First-principles data

Calculations on the RbNbS3(010) surface [No. 36] (18.2 Å slab) with optB88-vdW yield a theoretical band gap of 0.00 eV.
Calculations on Ba3SiS4O [No. 160] with DFT-HSE06 yield a theoretical band gap of 3.94 eV.
With DFT-r2SCAN, we obtain for the FePt3Ga(001) surface [No. 15] (8.7 Å slab) a theoretical band gap of 0.00 eV.
With DFT-HSE06, we obtain for the Mn2Bi3(0001) surface [No. 167] (8.7 Å slab) a theoretical band gap of 0.00 eV.